Calculated properties

Compound; Case; Theory; Remark; Binding energy (positive if bound) relative to interstitial H 1.8 Å into the amorphous Si3N4 (Fermi level at the VBM of GaN) [eV]; Binding energy (positive if bound) relative to interstitial H 1.8 Å into the amorphous Si3N4 (Fermi level at mid-gap of GaN) [eV]; Binding energy (positive if bound) relative to interstitial H 1.8 Å into the amorphous Si3N4 (Fermi level at the CBM of GaN) [eV]
N dangling bond (backed by two Si and one Ga) with added H near the interface of Si3N4 on the polar faces of GaN; Si3N4/GaN interface #1 (Ga-polar, (0001)), 1.4 Å on the amorphous Si3N4 side; DFT (r2SCAN); "one site in one model; a lower structure may be missing; not checked against measurements"; -0.17; -0.17; -0.17